Simulation summary

Sn₃S₂Se₄ (#164), +3% biaxial strain in the (0001) plane by DFT (LDA) (remark: doubtful: it relaxed to a cell whose proportions differ from the given one's by over 8%) => energy relative to the unstrained cell 14.70 meV/atom, mean in-plane stress, positive in tension 3.087 GPa
Sn₂Cd₂LaBa (#164) by MACE-MPA-0 (machine-learned potential) => bulk modulus 33 GPa
Na3Ag2AuF6 (C2/m), -1.6% biaxial strain in the (001) plane by DFT (r2SCAN) => energy relative to the unstrained cell 1.395 meV/atom, mean in-plane stress, positive in tension -0.978 GPa
Ir3Mg (Cmmm), on the lattice of Ir3Zn by rVV10 => calculated band gap 0.0 eV